compound & space group & system & method & median energy of the optical transitions [eV] \\
\hline
orthorhombic N & Immm & at a pressure of 3 GPa & r²SCAN+D3(BJ) & 11.21 \\